DFT results

## Fe3Rh4Al in Pmmm
DFT-r2SCAN results
absorption of a small sphere in water (400 to 700 nm): 10 μm²/μm³
absorption of a small sphere in water (700 to 1350 nm): 4.3 μm²/μm³

## Ti3Sn in Pm-3n
DFT-r2SCAN results
absorption of a small sphere in water (400 to 700 nm): 15 μm²/μm³
absorption of a small sphere in water (700 to 1350 nm): 4.7 μm²/μm³

## intermetallic Mg4Pd2PtAg in #166
DFT-r2SCAN results
absorption of a small sphere in water (400 to 700 nm): 28 μm²/μm³
absorption of a small sphere in water (700 to 1350 nm): 1.8 μm²/μm³

## SrHfRh2 in P4/mmm
DFT-r2SCAN results
absorption of a small sphere in water (400 to 700 nm): 21 μm²/μm³
absorption of a small sphere in water (700 to 1350 nm): 7.1 μm²/μm³

## intermetallic Sc4Mg3In in #166
DFT-r2SCAN results
absorption of a small sphere in water (400 to 700 nm): 23 μm²/μm³
absorption of a small sphere in water (700 to 1350 nm): 5.6 μm²/μm³

## intermetallic V5W4Mo in #123
DFT-r2SCAN results
absorption of a small sphere in water (400 to 700 nm): 11 μm²/μm³
absorption of a small sphere in water (700 to 1350 nm): 4.6 μm²/μm³

## intermetallic TiNiPtIn in #216
DFT-r2SCAN results
absorption of a small sphere in water (400 to 700 nm): 11 μm²/μm³
absorption of a small sphere in water (700 to 1350 nm): 6.6 μm²/μm³

## titanium molybdenum silicide (TiMo2Si6) in #21
DFT-r2SCAN results
absorption of a small sphere in water (400 to 700 nm): 7.3 μm²/μm³
absorption of a small sphere in water (700 to 1350 nm): 2.4 μm²/μm³